Cu at the Σ3 (112)[1-10] symmetric tilt grain boundary in bcc W, substituting for W 1.4 Å from the boundary plane, one solute atom per 0.74 nm² by r2SCAN meta-GGA (remark: this method missed its lab check) => E_seg relative to a substitutional site in bulk W (negative if bound) -0.45 eV